{"compound": "amorphous SiO2 with 4.1 OH per nm²", "system": "reaction O-[C3H9Si]* + Hf(NEtMe)4 → O-Hf(NEtMe)3* + [C3H9Si]NEtMe (Hf(NEtMe)4 = tetrakis(ethylmethylamido)hafnium) at a full inhibitor layer of (dimethylamino)trimethylsilane (bound by SiMe3(NMe2) + H* → SiC3H9* + C2H7N; 2.8 per nm²), less one molecule per cell,, 1.45 nm² cell", "method": "HSE06-D3(BJ)//r2SCAN+rVV10", "remark": "not checked against measurements; one patch of a glass that a learned potential made; the slab has a lower form", "transition-state energy (relative to the separated reactants) [eV]": 1.59, "activation barrier (from the adsorbed state) [eV]": 2.51, "reaction energy (from the separated reactants to the adsorbed products) [eV]": 0.01}